First-principles data

[SevenNet-0 (machine-learned potential)] Na2MnZnSb2 (P-4m2, No. 115), +3% (001) biaxial strain, out-of-plane dimension fixed: strain energy = 7.518 meV/atom, mean in-plane normal stress in the tension-positive convention = 1.475 GPa
[DFT-PBEsol] SnGe3Se4 (C2/m, No. 12), ε_biax = -1% in the (001) plane: strain energy = 1.991 meV/atom, mean in-plane normal stress in the tension-positive convention = -1.348 GPa
[PET-MAD-S 1.6 (machine-learned potential)] Sc3InN4 (I4/mmm, No. 139), ε_biax = -1% in the (001) plane: strain energy = 2.942 meV/atom, mean in-plane normal stress in the tension-positive convention = -4.095 GPa
[DFT-PBEsol] HfSiTe, 2D slab, +1% in-plane biaxial strain: strain energy = 2.661 meV/atom, average in-plane stress (tensile positive) = 2.031 N/m
[DFT (r2SCAN)] MgZn4S5 (R3m, No. 160), ε_biax = +1.5% in the (0001) plane: strain energy = 4.075 meV/atom, mean in-plane normal stress in the tension-positive convention = 2.114 GPa
[DFT (LDA)] gamma-GaSe (R3m, No. 160), ε_biax = -3% in the (0001) plane: strain energy = 17.50 meV/atom, mean in-plane normal stress in the tension-positive convention = -4.150 GPa
[DFT (r2SCAN)] C14 HfAl2 (P63/mmc, No. 194), ε_biax = +2% in the (0001) plane (remark: doubtful): strain energy = 11.79 meV/atom
[MACE-MPA-0 (machine-learned potential)] Sr2HfZrO6 (I4/m, No. 87), +1.6% (001) biaxial strain, out-of-plane dimension fixed: strain energy = 7.227 meV/atom, mean in-plane normal stress in the tension-positive convention = 4.939 GPa
[PET-OMat-S (machine-learned potential)] PbSnSSe (P4/mmm, No. 123), uniaxial strain ∥ [110]: +2%, transverse dimensions constant: strain energy = 3.651 meV/atom, uniaxial stress (+ tensile, − compressive) = 2.064 GPa
[SevenNet-0 (machine-learned potential)] Sr2TiRuO6 (I4/m), +2.4% biaxial strain in the (001) plane: strain energy = 9.806 meV/atom, mean in-plane normal stress in the tension-positive convention = 5.197 GPa
[rigid-ion Morse (force field)] BaSrZr2O6 (Fm-3m, No. 225), ε_biax = -0.8% in the (001) plane: strain energy = 2.613 meV/atom, mean in-plane normal stress in the tension-positive convention = -3.665 GPa
[DFT-PBEsol] rutile TiO2 (P42/mnm), +4.5% shear strain between [100] and [001]: strain energy = 7.804 meV/atom, σ_shear = 5.356 GPa
[PET-OMAD-S (machine-learned potential)] Li2F (P-3m1, No. 164), [11-20] axis strained uniaxially by +0.8%: strain energy = 0.168 meV/atom, uniaxial stress (+ tensile, − compressive) = 0.617 GPa
[rev-vdW-DF2] Zn3GeO4 (R3m, No. 160), ε_biax = +0.5% in the (0001) plane: strain energy = 0.316 meV/atom, mean in-plane normal stress in the tension-positive convention = 0.990 GPa
[DFT-PBEsol] AsGaSe2Te, sheet, +4.5% biaxial strain in its plane: strain energy = 28.07 meV/atom, average in-plane stress (tensile positive) = 3.843 N/m
[PET-OMAD-S (machine-learned potential)] RhSi (P21/c, No. 14), ε_biax = -1.5% in the (001) plane: strain energy = 6.349 meV/atom, mean in-plane normal stress in the tension-positive convention = -5.255 GPa
[EAM (force field)] CoAg2Cu2 (R3m, No. 160), +1.5% (0001) biaxial strain, out-of-plane dimension fixed: strain energy = 5.488 meV/atom, mean in-plane normal stress in the tension-positive convention = 4.017 GPa
[MACE-MPA-0 (machine-learned potential)] MgHfFe2Pt2 (Imm2, No. 44), ε_biax = -1% in the (001) plane: strain energy = 2.528 meV/atom, mean in-plane normal stress in the tension-positive convention = -2.637 GPa
[DFT-PBE] MgS2 (R-3m, No. 166), +4.5% shear, axes [0001] and [1-100]: strain energy = 3.207 meV/atom, σ_shear = 1.059 GPa
[MACE-MPA-0 (machine-learned potential)] MoSiC2 (P63mc, No. 186), ε_biax = -2% in the (0001) plane: strain energy = 8.761 meV/atom, mean in-plane normal stress in the tension-positive convention = -6.266 GPa
[DFT-PBEsol] CuAu-ordered Ga2PAs, uniaxial strain ∥ [001]: +1%, transverse dimensions constant: strain energy = 0.675 meV/atom, uniaxial stress (+ tensile, − compressive) = 1.198 GPa
[PBE+D3(BJ)] Hf2TiS6 (P-3m1, No. 164), ε_biax = -0.8% in the (0001) plane: strain energy = 1.576 meV/atom, mean in-plane normal stress in the tension-positive convention = -1.420 GPa
[SevenNet-0 (machine-learned potential)] VMnNi6 (Pmm2, No. 25), +4.5% shear, axes [010] and [100]: strain energy = 4.254 meV/atom, σ_shear = 2.692 GPa
[DFT-PBEsol] Lu4ScGaAl2O12 (R3, No. 146), [1-100] axis strained uniaxially by +1.2%: strain energy = 1.130 meV/atom, uniaxial stress (+ tensile, − compressive) = 2.655 GPa
[SevenNet-0 (machine-learned potential)] Mn6RuPdN2 (P4/mmm, No. 123), ε_biax = +1.5% in the (001) plane: strain energy = 1.520 meV/atom, mean in-plane normal stress in the tension-positive convention = 1.280 GPa
[DFT-PBE] Li2NbBiO6 (R3, No. 146), +3.6% (0001) biaxial strain, out-of-plane dimension fixed: strain energy = 20.52 meV/atom, mean in-plane normal stress in the tension-positive convention = 7.388 GPa
[DFT-PBEsol] HfZr2TiO8 (I-4, No. 82), [110] axis strained uniaxially by +1%: strain energy = -0.122 meV/atom, uniaxial stress (+ tensile, − compressive) = -0.287 GPa
[SevenNet-0 (machine-learned potential)] K2NiF4 (I4/mmm, No. 139), +1.5% shear, axes [100] and [001]: strain energy = 0.172 meV/atom, σ_shear = 0.232 GPa
[DFT-PBEsol] SnGe2SiO8 (Imm2, No. 44), ε_biax = +3% in the (100) plane: strain energy = 28.99 meV/atom, mean in-plane normal stress in the tension-positive convention = 15.22 GPa
[DFT-PBE] SnHgTeSe, 2D slab, uniaxial ΔL/L0 = -0.75% along the in-plane direction orthogonal to a shortest lattice vector: strain energy = 0.397 meV/atom, uniaxial membrane stress (negative in compression) = -0.306 N/m
[PET-OMAD-S (machine-learned potential)] NbMoAs2 (Pmm2), +1% biaxial strain in the (010) plane: strain energy = 2.185 meV/atom, mean in-plane normal stress in the tension-positive convention = 2.042 GPa
[DFT-PBEsol] Na2HPO4 (P21, No. 4), [010] axis strained uniaxially by -1%: strain energy = 0.304 meV/atom, uniaxial stress (+ tensile, − compressive) = -0.644 GPa